Relaxed structures from a DFT study of interstitial Ca at the perfect 60° dislocation in Si (Fd-3m)

They can include metastable forms and reference structures, such as a clean host or a free molecule. Learned potentials proposed many of the starting structures, and made any amorphous part.

The defect in the dipole's cell (CaSi576, charge +2), relaxed in r2SCAN:
577
Lattice="18.2425 -18.9558 -1.0481 21.6862 18.9558 0.6063 0 0 15.3992" pbc="T T T"
Si 23.785 -0.411 -0.163
Si 17.622 -2.762 -0.059
Si 25.899 0.482 -0.094
Si 19.826 -16.201 0.007
Si 22.111 -15.403 0.02
Si 15.473 -3.598 0.007
Si 22.094 -3.565 -0.03
Si 24.302 -2.742 -0.002
Si 15.486 -15.43 0.062
Si 15.638 -13.079 0.132
Si 22.274 -13.035 0.07
Si 24.548 -12.274 0.112
Si 17.844 -12.25 0.086
Si 17.888 -9.891 0.105
Si 24.591 -9.879 0.11
Si 20.099 -9.087 0.082
Si 13.498 -6.832 0.144
Si 20.043 -6.725 0.051
Si 26.839 -6.655 0.128
Si 15.639 -5.951 0.087
Si 22.254 -5.929 0.052
Si 11.298 -3.18 0.142
Si 13.54 -9.15 0.173
Si 26.848 -9.082 0.17
Si 29.092 -5.77 0.193
Si 29.1 -3.315 0.159
Si 11.341 -9.877 0.339
Si 10.892 -0.932 0.331
Si 31.539 -2.638 0.356
Si 32.231 -0.334 0.432
Si 9.128 -6.142 0.48
Si 38.805 -0.428 0.51
Si 34.507 0.402 0.511
Si 6.913 -6.781 0.601
Si 9.143 -3.856 0.586
Si 34.952 2.735 0.725
Si 4.992 -2.747 0.753
Si 30.794 3.848 0.896
Si 33.027 6.773 0.877
Si 5.437 -0.412 0.966
Si 7.711 0.309 1.037
Si 1.153 0.412 0.97
Si 30.811 6.135 0.996
Si 8.401 2.618 1.133
Si 28.597 9.869 1.137
Si 29.044 0.923 1.215
Si 28.638 3.176 1.343
Si 10.841 3.287 1.343
Si 10.84 5.74 1.298
Si 26.435 6.819 1.333
Si 13.089 9.054 1.318
Si 26.399 9.138 1.303
Si 24.304 13.067 1.346
Si 17.674 5.911 1.434
Si 24.29 5.948 1.398
Si 13.093 6.629 1.361
Si 19.885 6.71 1.432
Si 19.837 9.072 1.4
Si 15.343 9.859 1.372
Si 22.046 9.878 1.374
Si 22.098 12.237 1.393
Si 15.395 12.255 1.371
Si 17.668 13.017 1.41
Si 24.46 15.418 1.415
Si 15.619 2.723 1.498
Si 22.298 2.75 1.547
Si 17.826 3.546 1.518
Si 24.443 3.598 1.488
Si 17.839 15.384 1.463
Si 20.124 16.187 1.472
Si 13.973 -0.459 1.676
Si 20.522 -0.416 1.735
Si 16.112 0.387 1.666
Si 27.182 -0.302 1.791
Si 22.693 0.408 1.753
Si 18.761 -15.399 1.942
Si 18.749 -3.571 1.882
Si 14.374 -2.808 1.927
Si 20.932 -2.762 1.874
Si 16.524 -16.237 1.965
Si 18.93 -13.039 2
Si 21.168 -12.239 1.996
Si 21.217 -9.872 2.006
Si 16.795 -9.098 2.036
Si 23.455 -9.084 2.024
Si 16.735 -6.745 2.012
Si 23.414 -6.705 1.988
Si 18.919 -5.93 1.969
Si 25.649 -5.889 2.027
Si 12.363 -3.908 2.046
Si 25.535 -3.505 1.951
Si 27.777 -2.619 2.013
Si 14.579 -12.259 2.065
Si 14.612 -9.923 2.093
Si 27.973 -9.926 2.113
Si 30.232 -6.626 2.141
Si 12.435 -6.189 2.121
Si 32.52 -5.886 2.243
Si 10.238 -9.16 2.303
Si 32.646 -3.501 2.284
Si 34.993 -2.763 2.345
Si 31.193 0.717 2.261
Si 10.23 -6.86 2.365
Si 35.506 -0.434 2.43
Si 37.776 0.382 2.449
Si 5.865 -5.962 2.549
Si 8.125 -2.951 2.546
Si 5.939 -3.636 2.646
Si 33.964 3.62 2.667
Si 10.846 -0.899 2.776
Si 31.76 2.943 2.758
Si 34.059 5.949 2.771
Si 2.195 -0.4 2.895
Si 4.482 0.404 2.935
Si 8.568 -0.67 2.958
Si 4.955 2.741 2.993
Si 29.716 6.833 2.972
Si 29.699 9.136 3.033
Si 7.3 3.463 3.059
Si 7.419 5.854 3.093
Si 27.55 6.06 3.24
Si 9.708 6.594 3.199
Si 11.961 9.896 3.222
Si 25.309 9.936 3.223
Si 12.148 2.622 3.323
Si 14.285 5.874 3.307
Si 16.518 6.691 3.345
Si 23.184 6.735 3.32
Si 16.483 9.071 3.308
Si 23.135 9.088 3.294
Si 18.721 9.858 3.324
Si 18.777 12.225 3.333
Si 25.346 12.262 3.256
Si 21.016 13.028 3.328
Si 25.552 2.804 3.422
Si 14.393 3.492 3.386
Si 27.636 3.736 3.37
Si 21.003 5.919 3.364
Si 21.194 15.387 3.386
Si 23.437 16.219 3.368
Si 12.688 0.304 3.504
Si 18.987 2.748 3.466
Si 21.168 3.561 3.452
Si 17.215 -0.425 3.635
Si 19.377 0.402 3.632
Si 23.914 -0.395 3.691
Si 26.075 0.495 3.702
Si 22.101 -3.558 3.818
Si 17.631 -2.767 3.798
Si 24.315 -2.742 3.843
Si 19.825 -16.198 3.856
Si 15.473 -15.429 3.897
Si 22.107 -15.396 3.869
Si 22.272 -13.03 3.919
Si 17.843 -12.251 3.933
Si 20.1 -9.086 3.929
Si 20.046 -6.722 3.898
Si 15.639 -5.957 3.942
Si 22.258 -5.925 3.898
Si 15.485 -3.603 3.852
Si 11.221 -2.999 3.856
Si 15.633 -13.075 3.969
Si 24.545 -12.269 3.958
Si 17.888 -9.891 3.953
Si 24.591 -9.877 3.957
Si 26.846 -9.081 4.017
Si 13.511 -6.871 4.048
Si 26.837 -6.656 3.972
Si 29.087 -5.77 4.033
Si 29.083 -3.32 3.986
Si 13.545 -9.181 4.052
Si 11.339 -9.901 4.194
Si 31.507 -2.643 4.185
Si 32.08 -0.312 4.193
Si 9.137 -6.096 4.317
Si 34.418 0.411 4.318
Si 6.923 -6.754 4.443
Si 9.135 -3.798 4.41
Si 38.813 -0.433 4.358
Si 5.017 -2.748 4.62
Si 34.931 2.736 4.555
Si 33.018 6.747 4.733
Si 1.14 0.417 4.812
Si 30.805 3.792 4.763
Si 5.538 -0.424 4.857
Si 30.804 6.091 4.857
Si 7.882 0.288 4.975
Si 8.433 2.624 4.993
Si 28.6 9.894 4.981
Si 26.423 6.863 5.13
Si 26.395 9.173 5.126
Si 10.856 3.295 5.201
Si 10.847 5.745 5.151
Si 24.293 5.953 5.239
Si 13.096 6.632 5.212
Si 13.089 9.057 5.166
Si 15.344 9.857 5.225
Si 22.047 9.88 5.226
Si 15.397 12.248 5.221
Si 22.099 12.239 5.245
Si 24.31 13.063 5.207
Si 15.607 2.723 5.345
Si 28.72 2.992 5.313
Si 24.438 3.6 5.328
Si 17.67 5.908 5.285
Si 19.882 6.707 5.285
Si 19.836 9.072 5.251
Si 17.669 13.012 5.26
Si 17.841 15.377 5.308
Si 24.476 15.417 5.279
Si 20.122 16.183 5.32
Si 22.296 2.756 5.389
Si 17.821 3.541 5.368
Si 13.84 -0.504 5.499
Si 16.005 0.376 5.501
Si 20.545 -0.415 5.565
Si 22.708 0.414 5.557
Si 18.755 -3.573 5.735
Si 20.937 -2.762 5.721
Si 27.246 -0.33 5.679
Si 16.513 -16.232 5.806
Si 18.755 -15.401 5.791
Si 18.926 -13.041 5.849
Si 21.166 -12.242 5.847
Si 23.411 -6.709 5.837
Si 18.927 -5.931 5.819
Si 12.29 -3.738 5.809
Si 25.532 -3.516 5.798
Si 14.377 -2.811 5.764
Si 14.598 -12.273 5.919
Si 21.214 -9.874 5.856
Si 16.802 -9.095 5.886
Si 23.453 -9.089 5.873
Si 16.744 -6.741 5.862
Si 12.387 -6.063 5.937
Si 25.646 -5.897 5.875
Si 27.779 -2.649 5.858
Si 14.63 -9.947 5.953
Si 27.974 -9.921 5.961
Si 30.232 -6.619 5.982
Si 10.241 -9.142 6.142
Si 32.52 -5.877 6.086
Si 32.648 -3.486 6.112
Si 10.221 -6.839 6.204
Si 34.994 -2.758 6.184
Si 35.482 -0.424 6.233
Si 31.384 0.665 6.195
Si 37.765 0.386 6.278
Si 5.883 -5.957 6.405
Si 8.187 -2.951 6.419
Si 29.101 0.877 6.355
Si 5.983 -3.628 6.511
Si 34.009 3.629 6.526
Si 31.823 2.944 6.623
Si 34.077 5.955 6.625
Si 2.172 -0.396 6.724
Si 4.441 0.416 6.744
Si 4.953 2.747 6.834
Si 29.709 6.857 6.807
Si 8.77 -0.727 6.916
Si 7.3 3.478 6.9
Si 7.418 5.864 6.938
Si 29.702 9.156 6.873
Si 9.707 6.601 7.047
Si 27.579 3.899 7.127
Si 27.506 6.182 7.055
Si 23.141 9.089 7.144
Si 11.962 9.901 7.071
Si 25.325 9.913 7.084
Si 25.364 12.249 7.113
Si 12.15 2.591 7.182
Si 14.389 3.482 7.239
Si 14.281 5.867 7.159
Si 21.011 5.918 7.214
Si 16.514 6.685 7.196
Si 23.193 6.736 7.168
Si 16.481 9.065 7.158
Si 18.717 9.855 7.175
Si 18.773 12.223 7.183
Si 21.011 13.025 7.178
Si 21.186 15.384 7.234
Si 23.422 16.223 7.211
Si 18.989 2.747 7.314
Si 25.557 2.822 7.255
Si 21.172 3.558 7.302
Si 17.215 -0.421 7.449
Si 12.751 0.277 7.427
Si 23.815 -0.404 7.528
Si 19.391 0.401 7.457
Si 25.945 0.472 7.478
Si 17.622 -2.762 7.64
Si 19.825 -16.201 7.705
Si 22.111 -15.403 7.72
Si 22.256 -5.927 7.748
Si 15.473 -3.598 7.707
Si 22.095 -3.563 7.668
Si 24.303 -2.74 7.681
Si 15.493 -15.428 7.759
Si 15.641 -13.077 7.83
Si 22.274 -13.035 7.769
Si 24.548 -12.273 7.811
Si 17.847 -12.248 7.785
Si 17.89 -9.889 7.804
Si 24.591 -9.878 7.808
Si 20.101 -9.086 7.78
Si 13.498 -6.831 7.843
Si 20.044 -6.723 7.75
Si 26.839 -6.655 7.819
Si 15.64 -5.95 7.786
Si 29.101 -3.315 7.829
Si 11.298 -3.18 7.842
Si 13.541 -9.149 7.871
Si 26.848 -9.081 7.867
Si 29.093 -5.77 7.883
Si 11.341 -9.876 8.038
Si 31.542 -2.642 8.038
Si 10.891 -0.932 8.031
Si 32.266 -0.344 8.086
Si 9.128 -6.142 8.18
Si 38.803 -0.427 8.204
Si 34.531 0.403 8.197
Si 6.913 -6.781 8.301
Si 9.143 -3.856 8.286
Si 34.96 2.739 8.417
Si 4.992 -2.747 8.453
Si 30.799 3.853 8.579
Si 33.029 6.774 8.573
Si 5.436 -0.412 8.666
Si 7.711 0.309 8.737
Si 1.152 0.412 8.669
Si 30.811 6.14 8.693
Si 29.06 0.932 8.793
Si 8.4 2.618 8.832
Si 28.597 9.869 8.836
Si 28.644 3.174 9.035
Si 10.84 3.287 9.042
Si 10.84 5.74 8.996
Si 26.435 6.821 9.031
Si 13.089 9.055 9.012
Si 26.398 9.14 9.005
Si 24.303 13.068 9.046
Si 17.674 5.911 9.133
Si 24.291 5.946 9.094
Si 13.093 6.629 9.06
Si 19.884 6.71 9.131
Si 19.836 9.073 9.099
Si 15.344 9.857 9.072
Si 22.046 9.879 9.074
Si 22.098 12.237 9.092
Si 15.395 12.251 9.065
Si 17.668 13.017 9.109
Si 24.46 15.418 9.115
Si 15.618 2.723 9.197
Si 22.299 2.752 9.244
Si 17.825 3.546 9.216
Si 24.444 3.594 9.173
Si 17.84 15.384 9.154
Si 20.124 16.187 9.171
Si 13.973 -0.459 9.375
Si 20.53 -0.415 9.431
Si 27.155 -0.288 9.428
Si 16.111 0.387 9.365
Si 22.705 0.411 9.438
Si 18.764 -15.397 9.642
Si 18.749 -3.57 9.581
Si 25.512 -3.506 9.645
Si 14.374 -2.809 9.626
Si 20.932 -2.761 9.57
Si 16.527 -16.235 9.664
Si 18.931 -13.037 9.699
Si 21.17 -12.238 9.695
Si 21.217 -9.871 9.705
Si 16.797 -9.096 9.735
Si 23.456 -9.084 9.722
Si 16.735 -6.743 9.711
Si 23.412 -6.704 9.686
Si 18.919 -5.929 9.667
Si 25.649 -5.891 9.72
Si 12.362 -3.908 9.746
Si 27.764 -2.64 9.68
Si 14.585 -12.255 9.763
Si 14.613 -9.919 9.793
Si 27.972 -9.927 9.81
Si 30.237 -6.632 9.824
Si 12.435 -6.19 9.821
Si 32.525 -5.891 9.941
Si 31.283 0.768 9.891
Si 10.237 -9.162 10.002
Si 32.655 -3.505 9.96
Si 35.001 -2.766 10.043
Si 10.229 -6.861 10.065
Si 35.517 -0.437 10.119
Si 37.785 0.383 10.149
Si 5.865 -5.963 10.249
Si 8.125 -2.952 10.245
Si 5.939 -3.637 10.346
Si 33.982 3.632 10.361
Si 10.845 -0.9 10.476
Si 31.771 2.985 10.458
Si 34.064 5.96 10.47
Si 2.194 -0.4 10.595
Si 4.481 0.404 10.634
Si 8.568 -0.67 10.658
Si 4.954 2.741 10.692
Si 29.716 6.833 10.669
Si 29.698 9.136 10.733
Si 7.3 3.462 10.759
Si 7.419 5.854 10.792
Si 27.549 6.059 10.938
Si 9.707 6.593 10.898
Si 11.962 9.889 10.92
Si 25.308 9.936 10.923
Si 12.147 2.622 11.023
Si 14.285 5.874 11.006
Si 16.518 6.689 11.045
Si 23.184 6.732 11.018
Si 16.483 9.069 11.007
Si 23.135 9.086 10.993
Si 18.721 9.857 11.024
Si 18.777 12.225 11.032
Si 25.345 12.262 10.956
Si 21.016 13.028 11.028
Si 25.543 2.812 11.117
Si 14.393 3.491 11.085
Si 21.166 3.561 11.149
Si 27.632 3.73 11.059
Si 21.002 5.919 11.063
Si 21.194 15.387 11.085
Si 23.437 16.219 11.068
Si 12.688 0.304 11.203
Si 18.985 2.747 11.163
Si 17.217 -0.426 11.332
Si 19.379 0.401 11.327
Si 23.901 -0.403 11.389
Si 26.058 0.499 11.397
Si 22.092 -3.561 11.517
Si 17.63 -2.768 11.497
Si 24.307 -2.745 11.543
Si 19.825 -16.198 11.557
Si 15.485 -15.421 11.599
Si 22.107 -15.396 11.569
Si 22.271 -13.03 11.618
Si 17.846 -12.248 11.634
Si 20.101 -9.086 11.629
Si 20.045 -6.721 11.597
Si 15.639 -5.958 11.641
Si 22.258 -5.926 11.598
Si 15.484 -3.603 11.552
Si 11.22 -3 11.555
Ca 29.209 -0.436 11.562
Si 15.636 -13.069 11.67
Si 24.545 -12.271 11.658
Si 17.889 -9.889 11.653
Si 24.587 -9.879 11.657
Si 26.845 -9.09 11.717
Si 13.51 -6.873 11.748
Si 26.82 -6.665 11.672
Si 29.088 -5.834 11.737
Si 29.057 -3.399 11.695
Si 13.544 -9.183 11.752
Si 11.337 -9.902 11.895
Si 31.548 -2.654 11.88
Si 32.155 -0.287 11.889
Si 9.137 -6.097 12.017
Si 34.482 0.433 12.027
Si 6.923 -6.755 12.143
Si 9.135 -3.798 12.11
Si 38.813 -0.433 12.062
Si 5.017 -2.748 12.319
Si 34.939 2.761 12.26
Si 33.017 6.744 12.434
Si 1.14 0.418 12.514
Si 30.795 3.792 12.47
Si 5.538 -0.424 12.557
Si 30.8 6.093 12.558
Si 7.881 0.288 12.675
Si 8.433 2.624 12.693
Si 28.599 9.893 12.681
Si 26.422 6.859 12.829
Si 26.394 9.171 12.825
Si 10.856 3.294 12.901
Si 10.846 5.744 12.851
Si 24.292 5.951 12.938
Si 13.097 6.631 12.912
Si 13.091 9.056 12.866
Si 15.345 9.855 12.925
Si 22.047 9.878 12.925
Si 15.399 12.247 12.921
Si 22.1 12.238 12.944
Si 24.309 13.063 12.907
Si 15.608 2.723 13.044
Si 28.707 2.987 13.009
Si 24.431 3.596 13.031
Si 17.671 5.907 12.985
Si 19.882 6.707 12.985
Si 19.836 9.071 12.951
Si 17.671 13.011 12.96
Si 17.843 15.375 13.009
Si 24.475 15.417 12.978
Si 20.124 16.183 13.02
Si 22.288 2.756 13.088
Si 17.821 3.54 13.068
Si 13.841 -0.504 13.198
Si 16.006 0.375 13.2
Si 20.541 -0.417 13.261
Si 22.703 0.415 13.26
Si 18.753 -3.574 13.435
Si 20.935 -2.763 13.423
Si 16.514 -16.23 13.51
Si 18.757 -15.401 13.492
Si 21.167 -12.242 13.547
Si 23.407 -6.709 13.539
Si 18.926 -5.932 13.519
Si 12.29 -3.739 13.509
Si 25.513 -3.517 13.5
Si 14.376 -2.812 13.464
Si 27.136 -0.319 13.498
Si 18.927 -13.04 13.55
Si 14.594 -12.277 13.621
Si 21.214 -9.873 13.556
Si 16.8 -9.097 13.586
Si 23.454 -9.089 13.574
Si 16.742 -6.743 13.562
Si 12.386 -6.064 13.637
Si 25.645 -5.9 13.582
Si 27.767 -2.659 13.592
Si 14.627 -9.95 13.653
Si 27.973 -9.922 13.663
Si 30.238 -6.628 13.701
Si 10.24 -9.144 13.843
Si 32.523 -5.875 13.785
Si 32.653 -3.481 13.837
Si 10.22 -6.841 13.904
Si 35 -2.759 13.886
Si 31.352 0.652 13.914
Si 35.484 -0.426 13.959
Si 37.769 0.388 13.983
Si 5.883 -5.958 14.105
Si 8.187 -2.951 14.119
Si 5.984 -3.628 14.21
Si 29.049 0.914 14.187
Si 33.997 3.621 14.234
Si 31.802 2.94 14.33
Si 34.07 5.95 14.328
Si 2.173 -0.396 14.425
Si 4.442 0.416 14.444
Si 4.953 2.747 14.534
Si 29.707 6.853 14.512
Si 8.771 -0.727 14.615
Si 7.3 3.477 14.6
Si 7.418 5.864 14.638
Si 29.701 9.153 14.573
Si 9.707 6.6 14.747
Si 27.566 3.891 14.835
Si 27.503 6.176 14.753
Si 23.141 9.088 14.843
Si 11.964 9.893 14.773
Si 25.325 9.912 14.783
Si 25.364 12.249 14.812
Si 12.15 2.591 14.882
Si 14.39 3.481 14.939
Si 14.281 5.866 14.859
Si 21.01 5.917 14.914
Si 16.515 6.685 14.896
Si 23.193 6.735 14.869
Si 16.481 9.065 14.858
Si 18.718 9.855 14.874
Si 18.774 12.222 14.884
Si 21.012 13.024 14.878
Si 21.186 15.384 14.935
Si 23.422 16.223 14.911
Si 18.989 2.747 15.014
Si 25.541 2.822 14.964
Si 21.171 3.557 15.005
Si 17.215 -0.421 15.147
Si 12.752 0.277 15.126
Si 19.39 0.4 15.158
